Simulation summary

Al(C₂H₅)Cl₂ adsorbate on γ-phase TiAl(110) with Al termination / rev-vdW-DF2 / shortest bond from adsorbate Al to surface Ti: 2.82 Å / shortest bond from adsorbate Al to surface Al: 2.91 Å / shortest bond from adsorbate Cl to surface Al: 2.35 Å / Al-C bond length within the adsorbate: 1.99 Å / C-C bond length within the adsorbate: 1.53 Å / Al-Cl bond length within the adsorbate: 2.40 Å
surface-bound Al(N(CH₃)₂)F on the (110) facet of Al₃Ti terminated by aluminum atoms / rev-vdW-DF2 / shortest bond from adsorbate Al to surface Ti: 2.65 Å / shortest bond from adsorbate Al to surface Al: 2.79 Å / shortest bond from adsorbate N to surface Al: 2.02 Å / Al-N bond length within the adsorbate: 1.97 Å / C-N bond length within the adsorbate: 1.48 Å / Al-F bond length within the adsorbate: 1.69 Å